DFT results

α-quartz SiO2 (10-10) slab, vicinal silanol coverage 7.6 nm⁻², etch step (*O)3SiF + H2O(g) → (*O)2SiF(OH) + *OH (H2O breaking the Si-O back bond), lateral cell size: 1.31 nm² by rev-vdW-DF2//r2SCAN+rVV10 (remark: not checked against measurements) -> ΔE_ads prior to reaction (< 0 when bound) -0.77 eV, ΔE (separated reactants → product) -0.29 eV, ΔE_r for the best of the sites examined (separated reactants to product) -0.43 eV